{"formula": "perovskite CaTiO₃:Y,Al (4 Y_Ca + 4 Al_Ti per 8 f.u.)", "case": "P1, one SQS, σ_ij = 0, pseudocubic frame with a ≤ b ≤ c", "xc": "LDA", "remark": "not checked against measurements; the perovskite cell's tilts and polarity may come from its cation order; the cell is polar, so this may be a frozen ferroelectric's response; includes local shifts around the defects", "ionic polarization calculated from formal charges [μC cm⁻²]": 1.2}
{"formula": "4-formula-unit SrTiO₃ perovskite supercell with 1 Zr substituted for Ti", "case": "P1 phase, (111) thin film with +2% in-plane biaxial strain, axes a_pc ≤ b_pc ≤ c_pc", "xc": "PBEsol", "remark": "not checked against measurements; for one orientation of the dopants; the cell is polar, so this may be a frozen ferroelectric's response; omits the quantum motion that keeps real SrTiO3 non-polar; includes local shifts around the defects", "ionic polarization calculated from formal charges [μC cm⁻²]": 17.7}
{"formula": "rutile TiO₂ with 2 Ti replaced by Al and 1 oxygen vacancy in a supercell of 16 formula units", "case": "lowest arrangement found, (001) film clamped to the lattice of RuO2, space group Fmm2, the ideal rutile cell's axes a ≤ b", "xc": "LDA", "remark": "not checked against measurements; the rutile cell can't hold a distortion that may lower it; functionals disagree on whether it's polar; the cell is polar, so this may be a frozen ferroelectric's response; undoped rutile TiO2 comes out much too soft; includes local shifts around the defects", "ionic polarization calculated from formal charges [μC cm⁻²]": 7.4}
{"formula": "perovskite SrTiO₃:La,Al (1 La_Sr + 1 Al_Ti per 4 f.u.)", "case": "lowest-energy arrangement identified, (001) epitaxial film, biaxial misfit strain +2%, P1, a_pc ≤ b_pc", "xc": "PBEsol", "remark": "not checked against measurements; functionals disagree on how polar it is; for one orientation of the dopants; the cell is polar, so this may be a frozen ferroelectric's response; omits the quantum motion that keeps real SrTiO3 non-polar; includes local shifts around the defects", "ionic polarization calculated from formal charges [μC cm⁻²]": 11.4}
{"formula": "perovskite CaTiO3 with 1 Nb for Ti and 1 N for O in 8 formula units", "case": "lowest arrangement found, stress-free, space group P1, pseudocubic axes a ≤ b ≤ c", "xc": "LDA", "remark": "not checked against measurements; functionals disagree on how polar it is; the cell is polar, so this may be a frozen ferroelectric's response; includes local shifts around the defects", "ionic polarization calculated from formal charges [μC cm⁻²]": 6.2}
{"formula": "BaTiO₃ crystallized in a perovskite lattice", "case": "+2% biaxial strain in the (001) film plane, Amm2 symmetry, axes of the pseudocubic cell with a ≤ b", "xc": "PBEsol", "remark": "not checked against measurements; the cell is polar, so this may be a frozen ferroelectric's response", "ionic polarization calculated from formal charges [μC cm⁻²]": 28.6}
{"formula": "anatase cell of 8 TiO₂ units with 1 of its titanium atoms replaced by zirconium", "case": "(101) film at -2% biaxial strain, space group Cm, the ideal anatase cell's axes", "xc": "r2SCAN+rVV10", "remark": "not checked against measurements; the cell is polar, so this may be a frozen ferroelectric's response; includes local shifts around the defects", "ionic polarization calculated from formal charges [μC cm⁻²]": 1.8}
{"formula": "(110) superlattice composed of the perovskites SrTiO₃ and BaZrO₃", "case": "1 and 1 cation planes in turn, stress-free, space group Fmm2, pseudocubic axes a ≤ b", "xc": "r2SCAN+rVV10", "remark": "not checked against measurements; the cell is polar, so this may be a frozen ferroelectric's response; omits the quantum motion that keeps real SrTiO3 non-polar", "ionic polarization calculated from formal charges [μC cm⁻²]": 20.6}
{"formula": "TiO₂ (rutile)", "case": "(110) film clamped to the lattice of RuO2, space group Cmm2, the ideal rutile cell's axes a ≤ b", "xc": "r2SCAN+rVV10", "remark": "not checked against measurements; the cell is polar, so this may be a frozen ferroelectric's response; undoped rutile TiO2 comes out much too soft", "ionic polarization calculated from formal charges [μC cm⁻²]": 30.6}
{"formula": "Hf-doped rutile TiO₂ (2 Hf replacing Ti in 8 formula units)", "case": "disorder modeled by one unstressed quasirandom cell, P1 space group, ideal rutile frame with b ≥ a", "xc": "LDA", "remark": "not checked against measurements; the cell is polar, so this may be a frozen ferroelectric's response; undoped rutile TiO2 comes out much too soft; includes local shifts around the defects", "ionic polarization calculated from formal charges [μC cm⁻²]": 6.6}
{"formula": "8-formula-unit CaTiO₃ perovskite supercell with 1 Zr substituted for Ti", "case": "stress-free, space group P1, pseudocubic axes a ≤ b ≤ c", "xc": "PBEsol", "remark": "not checked against measurements; the cell is polar, so this may be a frozen ferroelectric's response; includes local shifts around the defects", "ionic polarization calculated from formal charges [μC cm⁻²]": 8.9}
{"formula": "rutile TiO2 with 2 Ga for Ti and 1 O vacancy in 8 formula units", "case": "lowest arrangement found, (110) film at +2% biaxial strain, space group P1, the ideal rutile cell's axes a ≤ b", "xc": "PBEsol", "remark": "not checked against measurements; for one orientation of the dopants; the cell is polar, so this may be a frozen ferroelectric's response; undoped rutile TiO2 comes out much too soft; includes local shifts around the defects", "ionic polarization calculated from formal charges [μC cm⁻²]": 15.1}
{"formula": "8-formula-unit SrTiO₃ perovskite supercell with 3 Zr substituted for Ti", "case": "P1, one SQS, σ_ij = 0, pseudocubic frame with a ≤ b ≤ c", "xc": "r2SCAN+rVV10", "remark": "not checked against measurements; the cell is polar, so this may be a frozen ferroelectric's response; omits the quantum motion that keeps real SrTiO3 non-polar; includes local shifts around the defects", "ionic polarization calculated from formal charges [μC cm⁻²]": 13.1}
{"formula": "TiO₂ (rutile)", "case": "(100) film clamped to the lattice of SnO2, space group Pnn2, the ideal rutile cell's axes", "xc": "LDA", "remark": "not checked against measurements; the cell is polar, so this may be a frozen ferroelectric's response; undoped rutile TiO2 comes out much too soft", "ionic polarization calculated from formal charges [μC cm⁻²]": 56.6}
{"formula": "perovskite SrTiO3", "case": "(001) film clamped to the lattice of CaRuO3, space group I4cm, pseudocubic axes a ≤ b", "xc": "LDA", "remark": "not checked against measurements; the cell is polar, so this may be a frozen ferroelectric's response; omits the quantum motion that keeps real SrTiO3 non-polar", "ionic polarization calculated from formal charges [μC cm⁻²]": 12.1}
{"formula": "perovskite BaTiO₃ with 1 Ga_Ti and 1 Nb_Ti substitutions in 8 formula units", "case": "stress-free monoclinic Cm phase, most stable ordering found, pseudocubic frame with a ≤ b ≤ c", "xc": "PBEsol", "remark": "not checked against measurements; the cell is polar, so this may be a frozen ferroelectric's response; includes local shifts around the defects", "ionic polarization calculated from formal charges [μC cm⁻²]": 15.6}